{"formula": "hexagonal Ru", "sg": "P63/mmc", "case": "Ti-F complex (substitutional Ti and off-center substitutional F on two Ru sites), cell with 96 lattice sites, actual separation 1.95 Å, nominal site separation 2.71 Å, 4 bridging host atoms, F 4-fold coordinated to Ru", "xc": "RPBE on rescaled r2SCAN geometries", "remark": "the same calculation in r2SCAN missed its lab check on indium's pairs in Cu and Ag; may include binding to the vacancy beside F; the interaction reaches far, so further shells and periodic images may matter", "E_b (positive if bound) [eV]": 0.709}
{"formula": "Mo", "sg": "No. 229", "case": "complex of an interstitial C atom and a substitutional S_Mo defect, 108-site cell, 1.77 Å separation, no common host neighbours, C with 5 Mo neighbours", "xc": "DFT-r2SCAN", "remark": "not checked against measurements; the interaction reaches far, so further shells and periodic images may matter", "E_b (positive if bound) [eV]": 0.941}
{"formula": "Cu", "sg": "Fm-3m", "case": "Ag-S pair (Ag on Cu's site and S on Cu's site), 108-site supercell, 3.59 Å apart, on lattice sites 3.57 Å apart, sharing 4 host neighbours", "xc": "PBEsol on rescaled r2SCAN geometries", "remark": "the same calculation in r2SCAN missed its lab check on indium's pairs in Cu and Ag", "E_b (positive if bound) [eV]": 0.017}